DFT results

| crystal | symmetry | method | result |
|---|---|---|---|
| La2Pt2Ga | C2/c | DFT (r2SCAN) | free-carrier plasma energy without interband screening 2.62 eV; minimum unscreened ħω_p over polarizations 2.45 eV; first (lowest) plasmon energy 12.40 eV; negative of the ratio of the real to the imaginary part of the permittivity at 633 nm 0.32; total solar absorptance of an opaque surface 42 %; T_lum (film thickness 10 nm) 30 % |
| LaMg₉Pd₂ intermetallic | I4₁/amd | DFT (r2SCAN) | free-carrier plasma energy without interband screening 2.97 eV; minimum unscreened ħω_p over polarizations 2.78 eV; first (lowest) plasmon energy 10.70 eV; negative of the ratio of the real to the imaginary part of the permittivity at 633 nm 0.97; total solar absorptance of an opaque surface 28 %; T_lum (film thickness 10 nm) 33 % |
| BaCaAu₄Bi₂ intermetallic | R3̄m | r²SCAN+rVV10 | free-carrier plasma energy without interband screening 4.85 eV; minimum unscreened ħω_p over polarizations 3.35 eV; first (lowest) plasmon energy 11.33 eV; negative of the ratio of the real to the imaginary part of the permittivity at 633 nm 0.58; total solar absorptance of an opaque surface 36 %; T_lum (film thickness 10 nm) 37 % |
| Sc₂CoAl₄Si₂ (scandium cobalt aluminum silicide) | I4/mmm | DFT (r2SCAN) | free-carrier plasma energy without interband screening 3.12 eV; minimum unscreened ħω_p over polarizations 2.01 eV; first (lowest) plasmon energy 16.60 eV; total solar absorptance of an opaque surface 50 %; T_lum (film thickness 10 nm) 27 %; width of the photon-energy range with hyperbolic dispersion 0.13 eV |
| CaSc₅Ag₆ intermetallic | Immm | DFT (r2SCAN) | free-carrier plasma energy without interband screening 4.32 eV; minimum unscreened ħω_p over polarizations 3.98 eV; first (lowest) plasmon energy 11.07 eV; negative of the ratio of the real to the imaginary part of the permittivity at 633 nm 0.39; total solar absorptance of an opaque surface 40 %; T_lum (film thickness 10 nm) 50 % |
| Sc2CoNiAl | Imm2 | DFT (r2SCAN) | free-carrier plasma energy without interband screening 4.25 eV; minimum unscreened ħω_p over polarizations 2.71 eV; first (lowest) plasmon energy 14.40 eV; total solar absorptance of an opaque surface 41 %; T_lum (film thickness 10 nm) 22 %; width of the photon-energy range with hyperbolic dispersion 0.00 eV |
| MgIr₆Si₄ (magnesium iridium silicide) | P6̄m2 | DFT (r2SCAN) | free-carrier plasma energy without interband screening 3.46 eV; total solar absorptance of an opaque surface 49 %; T_lum (film thickness 10 nm) 25 %; width of the photon-energy range with hyperbolic dispersion 0.00 eV; mean interband ε″ (800–2500 nm) 25 |
| CrMn intermetallic | Pm3̄m | DFT (r2SCAN) | free-carrier plasma energy without interband screening 5.18 eV; first (lowest) plasmon energy 15.16 eV; total solar absorptance of an opaque surface 52 %; T_lum (film thickness 10 nm) 38 %; mean interband ε″ (800–2500 nm) 7.7 |
| Zr₃C₂Bi | P6₃/mmc | DFT (r2SCAN) | free-carrier plasma energy without interband screening 5.11 eV; minimum unscreened ħω_p over polarizations 2.80 eV; first (lowest) plasmon energy 18.61 eV; negative of the ratio of the real to the imaginary part of the permittivity at 633 nm 0.41; total solar absorptance of an opaque surface 41 %; T_lum (film thickness 10 nm) 36 % |
| ScGe (scandium germanide) | Cmcm | DFT (r2SCAN) | free-carrier plasma energy without interband screening 3.97 eV; minimum unscreened ħω_p over polarizations 2.27 eV; first (lowest) plasmon energy 16.08 eV; total solar absorptance of an opaque surface 51 %; T_lum (film thickness 10 nm) 31 %; width of the photon-energy range with hyperbolic dispersion 0.00 eV |
| TiRuRhZn | F-43m | DFT (r2SCAN) | free-carrier plasma energy without interband screening 4.82 eV; first (lowest) plasmon energy 12.83 eV; total solar absorptance of an opaque surface 43 %; T_lum (film thickness 10 nm) 20 %; mean interband ε″ (800–2500 nm) 27 |
| V6MnFe | P4/mmm | DFT (r2SCAN) | free-carrier plasma energy without interband screening 5.31 eV; first (lowest) plasmon energy 10.35 eV; total solar absorptance of an opaque surface 38 %; T_lum (film thickness 10 nm) 12 %; width of the photon-energy range with hyperbolic dispersion 0.00 eV; mean interband ε″ (800–2500 nm) 38 |